At the r2SCAN+rVV10 level, the reaction O-H* + O-BCl2* → (O)2BCl* + HCl (later ligand exchange; following O-H* + BCl3 → O-BCl2* + HCl; the grafted B is bonded to two O of the surface) on hydroxylated m-HfO2(001) with 7.6 bridging OH per nm² (1.06 nm² surface cell) (remark: the initial surface has a lower form; the saddle covers only part of the step) shows a zero-point energy correction to the activation energy of -0.01 eV.

At the r2SCAN+rVV10 level, a tetragonal KNbO3(001) thin film (space group P4mm) with iron (001) top and bottom electrodes shorted together (film 17 cation planes thick, KO-terminated on both sides, bcc Fe strained to fit the film, abrupt interfaces and a single domain, plane 1 next to the interface P points away from) (remark: not checked against measurements) shows a N(EF) in cation plane 13 of 0.0015 per eV per cation, a N(EF) in cation plane 14 of 0.14 per eV per cation, a N(EF) in cation plane 15 of 0.0039 per eV per cation, a N(EF) in cation plane 16 of 0.47 per eV per cation and a N(EF) in cation plane 17 of 0.016 per eV per cation.

According to r2SCAN+rVV10, Hf0.5Zr0.5O2 in the orthorhombic Pbcn structure with 6.25% Mg and 12.5% Ta substitution on the cation sublattice (cell and ions relaxed to zero stress, single Hf13Zr13Ta4Mg2O64 SQS cell) (remark: not checked against measurements) has a smallest of the three pseudocubic lattice parameters of 4.909 angstrom, a middle pseudocubic lattice parameter of 5.181 angstrom and a pseudocubic long-axis length of 5.677 angstrom.

According to LAK on r2SCAN geometries, an In atom (with a share of the trapped electrons; neighbours O at 2.07, 2.13 and 2.21 Å; nearest metal In at 2.84 Å; 1.78 Å from the defect) at an O vacancy with one H 4.2 Å away (charge -1; as H on metal; the missing O was bonded to 2 In and 1 Zn; the metals nearest to the vacant site are In at 1.6 Å, In at 1.8 Å, Zn at 2.2 Å, Zn at 2.6 Å and In at 3.4 Å) in a-InGaZnO4 (low density, 5.24 g/cc) (remark: such values missed their lab check, which had only other elements; a learned potential made the glass; metals trap two of the electrons, and in HSE06 such forms are almost never as stable as charge +1) has a C_Q(¹¹⁵In) of 205 MHz and an asymmetry parameter of the nuclear quadrupole interaction of 0.68.